| crystal | symmetry | case | theory | remark | result |
|---|---|---|---|---|---|
| monoclinic Co1 Fe3 Mn1 | #8 | - | hybrid DFT (HSE06) | - | DOS near EF (about ±0.4 eV) 0.408 states/eV per atom; DOS spin polarization near EF -51.25 %; largest on-site spin moment 3.393 μB |
| UPd2Al3 | P6/mmm | neutral Pd-on-U antisite, 36-atom cell | BEEF-vdW | not the ground state | DOS near EF (about ±0.4 eV) 0.905 states/eV per atom; DOS spin polarization near EF 48.98 %; M_tot per cell 12.37 μB; largest on-site spin moment 2.371 μB |
| Sr3BiS4 | I4/mmm | - | r2SCAN+SOC | - | DOS near EF (about ±0.4 eV) 0.140 states/eV per atom |
| tetragonal B1 Rh3 Sn1 | #140 | - | DFT (r2SCAN) | - | DOS near EF (about ±0.4 eV) 0.454 states/eV per atom |
| tetragonal Ge4 Ir3 La2 Rh1 | #115 | neutral interstitial hydrogen, 30-atom supercell | GAM | - | DOS near EF (about ±0.4 eV) 0.599 states/eV per atom |
| tetragonal S1 Zr1 | #129 | nitrogen atom occupying a sulfur lattice site, 1 of 16 replaced | DFT (r2SCAN) | - | DOS near EF (about ±0.4 eV) 0.490 states/eV per atom |
| ScZn2Ge | P4/mmm | neutral Zn-on-Sc antisite, 32-atom cell | r2SCAN+rVV10 | - | DOS near EF (about ±0.4 eV) 0.301 states/eV per atom |
| trigonal Nb1 S6 Se2 W3 | #156 | - | HSE06+D3(BJ) | - | DOS near EF (about ±0.4 eV) 0.176 states/eV per atom |